- β-Si3N4(0001) with 6.0 OH and 6.0 NH per nm², carrying the product of O-H* + Ru(EtCp)2 → O-Ru(EtCp)* + EtCpH, H2 adsorbed, simulation cell cross-section 1.50 nm²: transition-state theory on HSE06-D3(BJ)//r2SCAN+rVV10 (remark: not checked against measurements; includes a rearrangement of the surface; the slab has a lower form) Arrhenius parameter Ea of molecular desorption at 250 °C 0.38 eV, lg(k_des/s⁻¹), molecular desorption, T = 150 °C 10.6, lg(k_des/s⁻¹), molecular desorption, T = 250 °C 11.5, lg(k_des/s⁻¹), molecular desorption, T = 350 °C 12.1, lg(k_des/s⁻¹), molecular desorption, T = 450 °C 12.5